DFT results

At the DFT-HSE06 level, a Ta dopant on a Ti site (3-fold site) in C5Ti8 [R-3m] (substitution level 1/16) (remark: doubtful: it includes the strain energy of another functional's geometry) shows a substitution energy of 0.21 eV. At the DFT-PBEsol level, a S dopant on an As site in AsCa4NTe [Cmcm] (substitution level 1/4) shows a substitution energy of -0.54 eV. At the SG4 level, an As dopant on a Se site (site 4 of 5) in HfSe10Sn4 [C2/m] (substitution level 1/20) (remark: doubtful: it includes the strain energy of another functional's geometry) shows a substitution energy of 1.62 eV. At the DFT-HSE06 level, an As dopant on a S site (3-fold site) in HfS2Se2Sn [C2] (substitution level 1/8) (remark: doubtful: it includes the strain energy of another functional's geometry) shows a substitution energy of 1.74 eV. According to N12, Hf substituting for Al in NiAl2O4 [I41/amd] (1 in 8) has a substitution energy of -0.97 eV. At the PET-OMat-S (machine-learned potential) level, a Mn dopant on a Ru site in Al4Pt2RhRu [P4mm] (substitution level 1/4) shows a substitution energy of 1.27 eV. At the DFT-PBEsol level, a Ba dopant on an Y site in AlB2-type B2Y (substitution level 1/8) shows a substitution energy of 4.63 eV. At the DFT-r2SCAN level, a Mn dopant on a Ti site in Co12NbTaTi2 [P4/mmm] (substitution level 1/4) (remark: doubtful: the cells may be in different spin or electronic states, so their differences needn't come from the stated change) shows a substitution energy of 2.16 eV. According to AM05, a Cs dopant on a Ba site in AuBa2Sr [P4/mmm] (substitution level 1/16) (remark: doubtful: it includes the strain energy of another functional's geometry) has a substitution energy of 0.87 eV. According to r²SCAN+SOC, an In dopant on a Si site in C2Nb4Si [Cmcm] (substitution level 1/6) has a substitution energy of 2.15 eV. At the MACE-MPA-0 (machine-learned potential) level, a Sb dopant on a Ge site (9-fold site) in CoGeW [P31m] (substitution level 1/9) shows a substitution energy of 1.02 eV. According to DFT (LDA), Sn substituting for Sb in chalcopyrite ZnGeSb2 [I-42d] (1 in 16) (remark: doubtful: it includes the strain energy of another functional's geometry) has a substitution energy of 0.37 eV. According to optB88-vdW, a Pb dopant on a Sb site in C2CuSbSc4 [P-6m2] (substitution level 1/4) (remark: doubtful: it includes the strain energy of another functional's geometry) has a substitution energy of 0.64 eV. According to PET-OMat-S (machine-learned potential), P substituting for Te in Ba5Bi2OTe [P4/mmm] (1 in 4) has a substitution energy of 1.57 eV. According to DFT-r2SCAN, a Se dopant on an As site in AlAs2Ga2P [Cm] (substitution level 1/10) has a substitution energy of 0.76 eV. According to DFT-HSE06, a Si dopant on a Ga site in Al2GaInP4 [Pmm2] (substitution level 1/4) (remark: doubtful: it includes the strain energy of another functional's geometry) has a substitution energy of 1.78 eV. At the SevenNet-l3i5 (machine-learned potential) level, a Sb dopant on a Te site in stannite Cu2HgSiTe4 (substitution level 1/16) shows a substitution energy of 0.55 eV. According to r²SCAN+rVV10, an Au dopant on a Co site in Ni2In-type CoGeMn (substitution level 1/12) (remark: doubtful: it includes the strain energy of another functional's geometry) has a substitution energy of 0.94 eV. At the DFT-PBEsol level, an Au dopant on a Rh site in PtRh2Zr5 [Fmmm] (substitution level 1/8) shows a substitution energy of 0.52 eV. According to DFT-PBEsol, an In dopant on a Si site in Hf2O8SiTi [I-4m2] (substitution level 1/4) has a substitution energy of 7.65 eV. According to DFT-PBEsol, a Sb dopant on a Si site in Cu2GeLaSi [I4mm] (substitution level 1/5) has a substitution energy of 0.19 eV. According to optB88-vdW, an Ag dopant on a Ti site in Ruddlesden–Popper O7Sr3Ti2 (substitution level 1/8) (remark: doubtful: it includes the strain energy of another functional's geometry) has a substitution energy of 11.65 eV. According to SevenNet-l3i5 (machine-learned potential), Li substituting for Sn in D019 Ti3Sn [P63/mmc] (1 in 6) has a substitution energy of 2.22 eV. At the rVV10 level, a Bi dopant on a S site in Ge2S2Se8Sn3 [P-3m1] (substitution level 1/6) shows a substitution energy of 1.43 eV.